Computed values

## RuAl (CsCl-type) Σ9[1$\bar{1}$0](221) STGB with Cu on Al sites, solute coverage 3.75 atoms/nm²
r²SCAN results
shortest copper-ruthenium distance: 2.55 Å
shortest copper-aluminum distance: 2.62 Å
Bader-analysis charge state of the copper solute (negative = electrons gained): -0.04 e
increase in normal expansion over the pure, solute-free grain boundary: -0.05 Å

## Cu solute at the (11$\bar{2}$1)[1$\bar{1}$00] STGB in hcp Ru, on Ru sites, solute coverage 1.19 atoms/nm²
r²SCAN results
shortest copper-ruthenium distance: 2.53 Å
Bader-analysis charge state of the copper solute (negative = electrons gained): 0.06 e
increase in normal expansion over the pure, solute-free grain boundary: -0.01 Å

## the fcc Cu(111) / hcp Ru(0001) junction, the lowest in energy of 3 small samples, listed from the bottom up, matched at 13:12 surface cells, strained by up to 1.4%, each crystal's close-packed rows turned from the last one's by 16°, with about 25% of the atoms exchanged at random between the two interfacial planes
r²SCAN results
remark: the mixing is imposed, and needn't be stable
shortest distance from Cu atoms in the lower slab to Ru atoms in the upper slab: 2.47 Å